{"formula": "ordered CsMgZn3As1.5P1.5", "sg": "Fmm2", "case": "Fmm2 order with 57% unlike pairs", "xc": "DFT-PBEsol", "E_rel (reference: C2 ordering, 73% unlike pairs) [meV atom⁻¹]": -5.866}